Simulation summary

[ωB97X-D3(BJ)] gaseous CHFBr2, name: dibromofluoromethane: F–C–H angle = 110 deg